Computed values

We ran HSE06 on Sr(La)–V(O) in hexagonal lanthanum oxide (charge 0, spin 1/2, on the O site with 6 La at a mean 2.73 Å, about Cs symmetry, nucleus: La with 7 O at 2.35 to 2.73 Å, 3.82 Å from the atom with the most spin, mean of 2 alike) (remark: the isotropic part lacks core polarization) and found that its eigenvalue of the ¹³⁹La hyperfine interaction tensor with the smallest absolute value is 10.8 MHz, its principal ¹³⁹La hyperfine coupling of second-largest magnitude is 10.9 MHz and its principal ¹³⁹La hyperfine coupling of largest magnitude is 11.4 MHz.